Computed values

N vacancy near the interface of a SiO₂ layer on the polar faces of GaN, 5.9 Å into GaN from interface 2, N-face GaN (000-1) / SiO₂, 4-fold Ga coordination / HSE (remark: one site in one model; this method missed its lab check) / isotropic Ga-69 hyperfine coupling constant of the atom with the largest spin density, charge state 0: 1343.2 MHz
interstitial H near the interface of amorphous SiO2 on β-Ga2O3(-201), 1.6 Å into the amorphous SiO2 from interface 2, bonded to 1 O at charge +1, bonded to 1 Ga at charge -1 / HSE (remark: one site in one model; the H stays a proton, with its electrons on the stack's own atoms; this method missed its lab check) / isotropic Ga-69 hyperfine coupling constant of the atom with the largest spin density, charge state 0: 2412.0 MHz